Compound  Symmetry  System  Method  Result
SbTe2F6  P-1, No. 2  -  HSE06 hybrid DFT  theoretical smallest direct band-gap energy Eg,dir 1.54 eV
Ti3GeO8  Cmmm, No. 65  -  derived from HSE06, and from the study of self-trapping (r2SCAN, with the carrier's self-interaction removed), with any spin-orbit correction  theoretical band gap (including any spin-orbit correction) minus the self-trapped hole level depth 2.49 eV
Sr15CaY8Ta8O48  I-4, No. 82  -  HSE06 hybrid DFT  theoretical SOC-corrected band gap 5.42 eV
Ag6ScF12  R-3  -  HSE06 hybrid DFT  theoretical smallest direct band-gap energy Eg,dir 0.25 eV
Li2Mn3O7  P-1, No. 2  -  r2SCAN+U  bulk modulus 99 GPa
LiNbO3-type LiOsO3  -  -  r2SCAN meta-GGA  V/N 9.8 A^3/atom
Pt5GaSi  P4/mmm  -  r2SCAN meta-GGA  density 16.76 g/cc; atomisation energy per atom 5.71 eV per atom; density of states at the Fermi level 0.45 per eV per atom
coesite (SiO2)  -  interstitial magnesium (Mg_i)  the study of a defect (r2SCAN, against HSE06's band edges)  defect formation energy at mid-gap under the most favorable growth conditions 2.21 eV; interstitial E_f at EF = Eg/2 (elemental chemical potential) 0.40 eV